First-principles data

Calculations on Zr2CN (space group R-3m) with PBEsol yield a density of states within about 0.2 eV of the Fermi energy of 0.266 states/eV per atom. When unstrained SnO2 (P42/mnm) is measured, the electron mass is 0.3 m_e (density-of-states). With r²SCAN, we obtain for rutile SnO₂ (space group P4₂/mnm) ((110) plane strained biaxially by +0.75%) an electron effective mass of 0.21 mₑ. With SevenNet-l3i5 (machine-learned potential), we obtain for tetragonal BaTiO₃ (space group P4mm) (+2% [100] uniaxial strain) a min. optical phonon freq. at Γ (imag. as negative) of -239.2 cm^-1. With MACE-MPA-0 (machine-learned potential), we obtain for Zn₃WN₄ (space group Pmc2₁) a cell volume per atom of 13 Å³ per atom. With PBEsol, we obtain for CaCdO2 (space group P4/mmm) a cell volume per atom of 13 Å³ per atom. With rev-vdW-DF2, we obtain for Pt₃S₂Se₄ (space group C2/m) (-0.8% [010] uniaxial strain) a cell length a of 12.10 Å, a unit-cell parameter b of 3.678 Å, a unit-cell edge length c of 8.186 Å, a density ρ of 8.852 g/cc, an average nearest-neighbor distance of 2.461 Å and a shortest S–neighbor distance in the first coordination shell of 2.408 Å. Experimentally, TiO2 (P42/mnm) has a band gap of 3.0 eV (rutile, direct). With GW (G0W0 from PBE), we obtain for rutile TiO2 (space group P42/mnm) a calculated electronic band gap of 3.2 eV. With PET-OMAD-S (machine-learned potential), we obtain for InC (space group Fm-3m) (keeping the InN lattice) a shear modulus (VRH average) of 102.7 GPa, a polycrystalline Young's modulus (Hill) of 262.1 GPa, an elastic stiffness c11 of 355.8 GPa, an elastic stiffness c12 of 115.8 GPa, an elastic stiffness c44 of 92.47 GPa and a Poisson's ratio ν_H in the Hill approximation of 0.277. With MACE-MPA-0 (machine-learned potential), we obtain for CuNi2O4 (space group Fd-3m) (-0.8% biaxial strain in the (001) plane) an E_strain of 0.469 meV atom⁻¹ and a mean in-plane stress σ_∥ (positive = tensile) of -0.919 GPa. Calculations on ordered Ta₀.₅Nb₀.₅N (space group P-6) with PBEsol yield a cell volume per atom of 11 Å³ per atom. With LDA, we obtain for Ga₄NPAs₂ (space group Pmm2) a density of states within about 0.2 eV of the Fermi energy of 0.201 states/eV per atom. Calculations on LiBiO₃ (space group R-3) with PBE yield an elastic stiffness c11 of 154.0 GPa, an elastic stiffness c12 of 71.33 GPa, an elastic stiffness c13 of 11.76 GPa, an elastic stiffness c33 of 69.09 GPa and an elastic stiffness c44 of 1.16 GPa. Calculations on ZrSiC₂ (space group P3m1) with HSE03 yield a calculated direct gap E_g,dir of 1.190 eV. With PBE, we obtain for an isolated sheet of GeSSe (under an in-plane biaxial strain of -1.6%) an E_strain of 6.262 meV atom⁻¹ and a mean in-plane stress (σ_xx + σ_yy)/2 (negative in compression) of -1.601 N/m. With r²SCAN, we obtain for Ta2O5 (space group Cmmm) (remark: doubtful) an electron effective mass of 0.44 mₑ. With RPBE+D3, we obtain for MgZnNBr (space group R3m) (pressure: 1.5 GPa) (remark: doubtful) a direction-averaged hole mass m_h (harmonic mean) of 0.648 mₑ. With PBE, we obtain for an isolated sheet of ordered In₀.₇₅Ga₀.₂₅Se (ΔL/L_0 = +4.8% along the in-plane direction orthogonal to a shortest lattice vector, other dimensions clamped) an electron effective mass of 0.16 mₑ. Calculations on BaSr₂Sn₃O₆ (space group C2) ((001) plane strained biaxially by -1.2%) with r²SCAN yield a longest center-to-vertex distance in the O coordination polyhedron of 2.540 Å and an out-of-plane strain normal to (001) of 0.674 %. With PBEsol, we obtain for ZrZn₂Al (space group P4/mmm) a density of states within about 0.2 eV of the Fermi energy of 0.327 states/eV per atom, an average Fermi velocity of 6.084 10⁵ m/s, a shear modulus (VRH average) of 75.05 GPa, a polycrystalline Young's modulus (Hill) of 184.0 GPa, an elastic stiffness c11 of 195.2 GPa and an elastic stiffness c12 of 72.44 GPa. Calculations on an isolated sheet of Bi₂Te₂Se (under an in-plane biaxial strain of -0.75%) with LDA yield a CBM depth below vacuum of 4.6 eV. With PBEsol, we obtain for ordered Mg₀.₇₅Zn₀.₂₅S (space group Pm-3m) a cell length a of 5.139 Å, a density ρ of 3.261 g/cc, an average nearest-neighbor distance of 2.570 Å, a shortest Mg–neighbor distance in the first coordination shell of 2.570 Å and a longest center-to-vertex distance in the Mg coordination polyhedron of 2.570 Å. With HSE06@PBE, we obtain for ordered Ge₀.₅Si₀.₅O₂ (space group P2₁2₁2) ((100) plane strained biaxially by +1.2%) a calculated electronic band gap of 4.9 eV. With LDA, we obtain for NaFeAsO₄ (space group Pnma) (remark: not the ground state) a maximum local spin moment of 3.559 μ_B. With r²SCAN, we obtain for ordered Hf₀.₅Zr₀.₂₅Ti₀.₂₅Si (space group Pm) ((010) plane strained biaxially by +1.6%, remaining dimensions unchanged) a calculated electronic band gap of 0.0 eV.